First-principles data

Formula  Case  Method  Remark  O 1s CEBE (zero at E_F, scale calibrated to one measured line) [eV]
TiN(001)/amorphous HfO2/TiN(001)  O atom (bonded to 1 Ti at 2.23 Å and 4 Hf at 2.27 to 2.52 Å; 2.2 Å into the amorphous HfO2 from the electrode's outer plane) in a stack  PBEsol ΔSCF on r2SCAN geometries  atoms' shifts narrowly missed their lab check; one small model of the interface; the stack has a lower, rebuilt form; the oxide's binding energies are probably too high  531.28